Calculated properties

* L12 Fe3Pt in Pm-3m, Pb substituting for Fe, 1 in 24: r²SCAN (remark: doubtful) substitution energy E_sub 1.20 eV
* AuPt3 in Pm-3m, #221, Fe(Au), site fraction 1/8: MACE-MPA-0 (machine-learned potential) substitution energy E_sub -1.29 eV